Simulation summary

wurtzite AlN doped with 8.33% Lu on the cation sites, (0001) epitaxial film, -2% biaxial strain, alloy modeled by one Al₄₄Lu₄N₄₈ SQS by DFT (LDA) (remark: the same calculation in r2SCAN+rVV10 missed its lab check) => electromechanical coupling coefficient k_t² 5.7 %
wurtzite ZnO with 8.33% of the anions replaced by Se, relaxed lattice, Zn₄₈O₄₄Se₄ simulation cell by DFT-r2SCAN (remark: not checked against measurements) => electromechanical coupling coefficient k_t² 6.7 %
wurtzite Al0.67Sc0.33N with B on 8.33% of the cation sites, (0001) film at -1% biaxial strain, one quasi-random Al28Sc16B4N48 cell by DFT-r2SCAN (remark: the same calculation in r2SCAN+rVV10 missed its lab check) => electromechanical coupling coefficient k_t² 9.8 %
AlN (wurtzite), Zn content 8.33% and Hf content 8.33% of cation sites, (0001) epitaxial film, 0% biaxial strain, alloy modeled by one Al₄₀Zn₄Hf₄N₄₈ SQS by r2SCAN+rVV10 (remark: this method missed its lab check) => electromechanical coupling coefficient k_t² 8.7 %
AlN (wurtzite), Mg content 16.7% and Si content 16.7% of cation sites, (0001) epitaxial film, +2% biaxial strain, alloy modeled by one Al₃₂Mg₈Si₈N₄₈ SQS by DFT-PBEsol (remark: the same calculation in r2SCAN+rVV10 missed its lab check) => electromechanical coupling coefficient k_t² 13.2 %
wurtzite AlN doped with 8.33% Gd on the cation sites, (0001) epitaxial film, -1% biaxial strain, alloy modeled by one Al₄₄Gd₄N₄₈ SQS by DFT (LDA) (remark: the same calculation in r2SCAN+rVV10 missed its lab check) => electromechanical coupling coefficient k_t² 7.1 %
AlN (wurtzite), Zn content 16.7% and Hf content 16.7% of cation sites, (0001) epitaxial film, -1% biaxial strain, alloy modeled by one Al₃₂Zn₈Hf₈N₄₈ SQS by DFT-r2SCAN (remark: the same calculation in r2SCAN+rVV10 missed its lab check) => electromechanical coupling coefficient k_t² 9.0 %
wurtzite-structure Zn₀.₆₇Mg₀.₃₃O with 8.33% cation-site occupancy by indium and 4.17% charge-compensating metal-site vacancies, no applied stress, one SQS realization with cell contents Zn₂₆Mg₁₆In₄O₄₈ by DFT-PBEsol (remark: not checked against measurements) => electromechanical coupling coefficient k_t² 32.9 %
wurtzite Al₀.₈₃Sc₀.₁₇N doped with 12.5% La on the cation sites, no applied stress, one SQS realization with cell contents Al₃₄Sc₈La₆N₄₈ by DFT-r2SCAN (remark: the same calculation in r2SCAN+rVV10 missed its lab check) => electromechanical coupling coefficient k_t² 11.6 %
wurtzite Al₀.₇₅Sc₀.₂₅N doped with 8.33% La on the cation sites, (0001) epitaxial film, -3% biaxial strain, alloy modeled by one Al₃₂Sc₁₂La₄N₄₈ SQS by DFT (LDA) (remark: the same calculation in r2SCAN+rVV10 missed its lab check) => electromechanical coupling coefficient k_t² 10.3 %
wurtzite AlN with B on 4.17% of the cation sites, (0001) film at -2% biaxial strain, one quasi-random Al46B2N48 cell by DFT-r2SCAN (remark: the same calculation in r2SCAN+rVV10 missed its lab check) => electromechanical coupling coefficient k_t² 3.0 %
wurtzite-structure AlN with 6.25% cation-site occupancy by hafnium and 2.08% charge-compensating metal-site vacancies, (0001) epitaxial film, +1% biaxial strain, alloy modeled by one Al₄₄Hf₃N₄₈ SQS by DFT (LDA) (remark: the same calculation in r2SCAN+rVV10 missed its lab check) => electromechanical coupling coefficient k_t² 14.7 %
wurtzite-structure AlN with 6.25% cation-site occupancy by germanium and 2.08% charge-compensating metal-site vacancies, no applied stress, one SQS realization with cell contents Al₄₄Ge₃N₄₈ by r2SCAN+rVV10 (remark: this method missed its lab check) => electromechanical coupling coefficient k_t² 7.0 %
AlN (wurtzite), Mg content 8.33% and Ti content 8.33% of cation sites, (0001) epitaxial film, -1% biaxial strain, alloy modeled by one Al₄₀Mg₄Ti₄N₄₈ SQS by DFT-r2SCAN (remark: the same calculation in r2SCAN+rVV10 missed its lab check) => electromechanical coupling coefficient k_t² 6.9 %
wurtzite GaN with Sc on 16.7% of the cation sites, with the dopants confined to every second basal plane, stress-free, Ga40Sc8N48 cell by DFT-PBEsol (remark: not checked against measurements) => electromechanical coupling coefficient k_t² 3.2 %
wurtzite Al₀.₆₇Sc₀.₃₃N doped with 16.7% Ga on the cation sites, (0001) epitaxial film, +1% biaxial strain, alloy modeled by one Al₂₄Sc₁₆Ga₈N₄₈ SQS by DFT (LDA) (remark: the same calculation in r2SCAN+rVV10 missed its lab check) => electromechanical coupling coefficient k_t² 28.4 %
wurtzite Al₀.₇₅Sc₀.₂₅N with Zn on 4.17% of the cation sites and O on 4.17% of the anion sites, no applied stress, one SQS realization with cell contents Al₃₄Sc₁₂Zn₂N₄₆O₂ by DFT-HSE06 (remark: the same calculation in r2SCAN+rVV10 missed its lab check) => electromechanical coupling coefficient k_t² 16.5 %
AlN (wurtzite), Mg content 25% and Mo content 8.33% of cation sites, no applied stress, one SQS realization with cell contents Al₃₂Mg₁₂Mo₄N₄₈ by DFT-HSE06 (remark: the same calculation in r2SCAN+rVV10 missed its lab check) => electromechanical coupling coefficient k_t² 10.5 %
GaN (wurtzite), Sr content 4.17% and Ti content 4.17% of cation sites, no applied stress, one SQS realization with cell contents Ga₄₄Sr₂Ti₂N₄₈ by DFT (LDA) (remark: not checked against measurements) => electromechanical coupling coefficient k_t² 2.0 %
Al₀.₇₅Sc₀.₂₅N (wurtzite), Mg content 4.17% and Hf content 4.17% of cation sites, no applied stress, one SQS realization with cell contents Al₃₂Sc₁₂Hf₂Mg₂N₄₈ by DFT-r2SCAN (remark: the same calculation in r2SCAN+rVV10 missed its lab check) => electromechanical coupling coefficient k_t² 17.2 %
wurtzite AlN with Mg on 12.5% of the cation sites and W on 4.17% of the cation sites, stress-free, one quasi-random Al40Mg6W2N48 cell by r2SCAN+rVV10 (remark: this method missed its lab check) => electromechanical coupling coefficient k_t² 10.9 %
wurtzite GaN with Li on 12.5% of the cation sites and P on 12.5% of the cation sites, stress-free, one quasi-random Ga36Li6P6N48 cell by DFT-PBEsol (remark: not checked against measurements) => electromechanical coupling coefficient k_t² 0.3 %
wurtzite AlN doped with 16.7% Y on the cation sites, (0001) epitaxial film, +2% biaxial strain, alloy modeled by one Al₄₀Y₈N₄₈ SQS by DFT (LDA) (remark: the same calculation in r2SCAN+rVV10 missed its lab check) => electromechanical coupling coefficient k_t² 17.4 %
wurtzite AlN doped with 33.3% In on the cation sites, (0001) epitaxial film, +3% biaxial strain, alloy modeled by one Al₃₂In₁₆N₄₈ SQS by DFT (LDA) (remark: the same calculation in r2SCAN+rVV10 missed its lab check) => electromechanical coupling coefficient k_t² 12.2 %
wurtzite GaN doped with 16.7% Lu on the cation sites, (0001) epitaxial film, -3% biaxial strain, alloy modeled by one Ga₄₀Lu₈N₄₈ SQS by DFT-r2SCAN (remark: not checked against measurements) => electromechanical coupling coefficient k_t² 0.8 %
wurtzite AlN doped with 16.7% B on the cation sites, (0001) epitaxial film, +3% biaxial strain, alloy modeled by one Al₄₀B₈N₄₈ SQS by r2SCAN+rVV10 (remark: this method missed its lab check) => electromechanical coupling coefficient k_t² 14.0 %
wurtzite GaN with Zn on 12.5% of the cation sites and Zr on 12.5% of the cation sites, stress-free, one quasi-random Ga36Zn6Zr6N48 cell by DFT-r2SCAN (remark: not checked against measurements) => electromechanical coupling coefficient k_t² 6.3 %
AlN (wurtzite), B content 16.7% and Lu content 16.7% of cation sites, no applied stress, one SQS realization with cell contents Al₃₂B₈Lu₈N₄₈ by DFT-r2SCAN (remark: the same calculation in r2SCAN+rVV10 missed its lab check) => electromechanical coupling coefficient k_t² 7.7 %
wurtzite Zn0.67Mg0.33O with Ge on 2.08% of the cation sites and compensating vacancies on 2.08% of the cation sites, stress-free, one quasi-random Zn30Mg16GeO48 cell by r2SCAN+rVV10 (remark: not checked against measurements) => electromechanical coupling coefficient k_t² 13.2 %
GaN (wurtzite), Mg content 4.17% and Ge content 4.17% of cation sites, no applied stress, one SQS realization with cell contents Ga₄₄Mg₂Ge₂N₄₈ by DFT-HSE06 (remark: not checked against measurements) => electromechanical coupling coefficient k_t² 1.7 %
AlN (wurtzite), Ca content 8.33% and Hf content 8.33% of cation sites, (0001) epitaxial film, 0% biaxial strain, alloy modeled by one Al₄₀Ca₄Hf₄N₄₈ SQS by r2SCAN+rVV10 (remark: this method missed its lab check) => electromechanical coupling coefficient k_t² 9.6 %
wurtzite Al₀.₇₅Sc₀.₂₅N with Mg on 2.08% of the cation sites and O on 2.08% of the anion sites, no applied stress, one SQS realization with cell contents Al₃₅Sc₁₂MgN₄₇O by DFT-r2SCAN (remark: the same calculation in r2SCAN+rVV10 missed its lab check) => electromechanical coupling coefficient k_t² 16.0 %